We ran r2SCAN meta-GGA on Ti2V3Al2 (C2/m) and found that its average volume per atom is 15.4 Å³/atom.
When AgMnInTe₃ (silver manganese indium telluride) (Cm, monoclinic) is calculated with r²SCAN+rVV10, the energy above the hull (EAH) is 21 meV/atom, the cohesion energy is 3.18 eV per atom, the crystallographic density Dx is 5.62 g/cm³ and the E_form (SOC) is -0.378 eV per atom.
We ran r2SCAN meta-GGA on In2SiF6 (P-3m1) and found that its average electron effective mass is 0.76 m_e.
When Sr4BiO7 (P21) is calculated with r2SCAN meta-GGA, the average Bader charge of Sr is 1.61 e, the average Bader charge of Bi is 2.51 e and the average Bader charge of O is -1.28 e.
We ran r2SCAN meta-GGA on Y2Pt3Ga5 (Cmc21) and found that its Drude plasma energy ħΩ_p is 3.73 eV, its root-mean-square Fermi velocity is 4.90 ×10⁵ m/s, its λ × ρ0 is 18.6 ×10⁻¹⁶ Ω m², its lowest plasma frequency ωp is 1.92 eV, its highest plasma frequency ωp in any direction is 5.37 eV and its resistivity scaling figure of merit ρλ for the best axis is 9.60 ×10⁻¹⁶ Ω m².
When ScCuAg (P4/mmm) is calculated with r2SCAN meta-GGA, the CIE L* is 76, the colour parameter a* is -8, the yellowness (b*) is 2 and the metric chroma C*ab is 8.
When Rb₃WF₈ (rubidium tungsten fluoride) (Cmc2₁, orthorhombic) is calculated with r²SCAN+U, the hole eff. mass (b direction) is 33 m_e.
We ran r2SCAN meta-GGA on Ca₃Rh₂In₃ intermetallic (P6̄2m, hexagonal) and found that its real part ε1 of the complex permittivity for 633 nm light is -4.2 and its imaginary permittivity ε″ at 633 nm is 11.
When Zr₁₁Rh₄In₉ intermetallic (Cmmm, orthorhombic) is calculated with r2SCAN meta-GGA, the EFG Vzz (Rh) is 11.6 ×10²¹ V/m² and the EFG asymmetry (Rh) is 0.20.
When TiPdPt₆ intermetallic (P4/mmm, tetragonal) is calculated with r2SCAN meta-GGA, the imaginary part of the interband dielectric function at 0.5 eV is 98, the imaginary part of the interband dielectric function at 0.75 eV is 82, the imaginary part of the interband dielectric function at 1 eV is 40, the imaginary part of the interband dielectric function at 1.25 eV is 33, the imaginary part of the interband dielectric function at 1.5 eV is 40 and the imaginary part of the interband dielectric function at 2 eV is 44.
We ran r²SCAN+rVV10 on C₁₀H₁₀AuClN₂S₂ (C2/c, monoclinic) and found that its nearest-neighbour N–H distance is 1.04 angstrom, its nearest-neighbour H–C distance is 1.08 angstrom, its C–C nearest-neighbor distance is 1.37 angstrom, its nearest-neighbour C–S distance is 1.72 angstrom, its nearest-neighbour H–Cl distance is 2.00 angstrom and its nearest-neighbour Au–S distance is 2.29 angstrom.
When HfP₂Se₆ (Fdd2, orthorhombic) is calculated with r²SCAN+rVV10, the electron density-of-states effective mass is 1.6 m_e, the effective density of states for electrons at T = 300 K is 5.2e+19 per cm³, the E_CB2 − E_CB1 is 0.15 eV, the hole mass is 1.9 m_e, the hole DOS mass mdh is 4.4 m_e and the effective density of states for holes at T = 300 K is 2.3e+20 per cm³.
We ran r2SCAN meta-GGA on Sr₄Pd₃Ga intermetallic (Pmm2, orthorhombic) and found that its elastic modulus c44 is 17.2 GPa, its elastic modulus c55 is 20.8 GPa and its elastic modulus c66 is 20.2 GPa.
We ran r²SCAN+U shifted to the HSE06 gap on ZnMo₂O₄ (zinc molybdenum oxide) (P1, triclinic) and found that its principal refractive index at 589 nm (axis inclined 13° to c) is 2.37, its n (λ = 589 nm, E at 36° to b) is 2.40 and its refractive index at 589 nm for light polarized at 3° to a is 2.41.
We ran r²SCAN+rVV10 on La4CoSb2 (I4/mmm) and found that its imaginary part of the interband dielectric function at 3 eV is 12 and its imaginary part of the interband dielectric function at 5 eV is 11.
We ran r²SCAN+rVV10 on C₁₆H₁₁F₃N₂O₃ (P1̄, triclinic) and found that its average Bader volume of C is 9.7 Å^3, its average Bader volume of H is 6.2 Å^3, its average Bader volume of O is 15.1 Å^3, its average Bader volume of N is 11.0 Å^3 and its average Bader volume of F is 15.4 Å^3.